Simulation summary

Q: What does r²SCAN give for tungsten diffusing interstitially in titanium carbide in Fm-3m?
A: The Bader charge of W (in the lowest state) is 1.89 e.

Task: estimate the r²SCAN result for an added W atom in a-LaAlO3 (q = +1, ensemble mean over amorphous models, lowest-energy site in each) (remark: a learned potential made the glass).
Answer: Bader charge of W 0.93 e and net spin moment 2 μB